We ran r²SCAN+rVV10 on (3-aminopropyl)triethoxysilane adsorbed on bare Cu(111) (associative (non-dissociative) adsorption at 0.67 nm⁻²) and found that its shortest adsorbate–surface N–Cu distance is 2.10 Å, its largest adsorption-induced change in C-N bond length is 0.017 Å, its largest adsorption-induced change in Si-O bond length is 0.014 Å and its largest adsorption-induced change in C-H bond length is 0.011 Å.